First-principles data

compound  space group  theory  result
MoCo3(11-23)  P-6m2  DFT (r2SCAN)  γ_surf 2.15 J m-2
Sc2InSn3  I41/amd  DFT (r2SCAN)  formation enthalpy -0.49 eV per atom